Simulation summary

[G0W0@HSE06] Sm2Ti2O5S2 [I4/mmm], on the r2SCAN structure (remark: 4f levels left out): theoretical energy band gap = 2.5 eV; vs expt.: band gap 2.1 eV
[r2SCAN with hybrid band edges] 4H-SiC channel with an a-Sc₀.₈Nb₀.₂O₁.₇ dielectric (remark: a learned potential made the glass; this method failed a lab check: barrier for electrons): conduction-band offset ΔE_c (barrier for electrons) = -0.031 eV
[r2SCAN + spin-orbit coupling] BaMnF₄ [I4₁/amd, no. 141]: magnetic anisotropy energy density = 0.025 MJ/m³, E_MAE = 0.019 meV per magnetic atom
[r2SCAN+rVV10] Cs₅AuI₄ [I4/m, no. 87], 197Au Mössbauer resonance: quadrupole splitting (QS) at the Au site = -0.05 mm/s, EFG tensor eigenvalue V_zz for Au = -0.47 ×10²¹ V/m², asymmetry parameter of the electric field gradient at Au = 0.00